Computed values

Compound & Symmetry & System & Method & Result \\
\hline
BeMgSi$_2$As$_4$ & I$\bar{4}$, No. 82 & temperature: 300, grain: 20, mass of: As, mass: 31.0 & Boltzmann equation in r2SCAN, with As's mass set to 31 & r2SCAN Boltzmann-transport lattice thermal conductivity κ$_{lat}$ at 300 K, averaged over x, y and z, with the mass of one element artificially changed 29.73 W/(m K); r2SCAN Boltzmann-transport lattice thermal conductivity κ$_l$ along the best-conducting direction at 300 K after mass substitution on one element 30.28 W/(m K); lattice thermal conductivity along the least conductive direction at 300 K (BTE, r2SCAN, one element's atomic mass modified) 29.45 W/(m K); κ$_L$,max/κ$_L$,min at 300 K (r²SCAN, BTE, mass of one element modified) 1.03; isotopically pure average lattice thermal conductivity at 300 K (r2SCAN, BTE, one element's mass changed) 30.46 W/(m K); mean relative phonon linewidth at 300 K (BTE, r2SCAN, one element's mass changed) 0.47 % \\
CdCu$_2$SiTe$_2$S$_2$ & C2, No. 5 & - & an optimally tuned hybrid (PBE-based, with a spin-orbit correction) & offset of the lowest direct gap above the band gap, calculated with the optimally tuned hybrid 0.00 eV \\
SbTe & Fm-3m & gap: HSE06, wavelength: 193, period: 100, width: 30, height: 225 & r2SCAN+rVV10, with independent particles & n$_{film}$(193 nm) 2.10; Im(ñ) of the film at 193 nm 1.25 \\
Al$_2$S$_3$ & I4$_1$md, No. 109 & - & HSE06 & volume 24.2 Å³/atom \\